DFT results

formula; case; functional; remark; reaction energy per H of filling the vacancy from H2 gas (negative if favourable) (charge 0 when empty and +1 when filled, Fermi level at the conduction band minimum) [eV]; reaction energy per H of filling the vacancy from H2 gas (negative if favourable) (charge +2 when empty and +1 when filled, Fermi level at the conduction band minimum) [eV]
V_O+H complex in a-InTiO with In:Ti = 5:1; mean over sites; DD-PBE0; "a learned potential made the glass; not checked against measurements"; -0.14; -0.62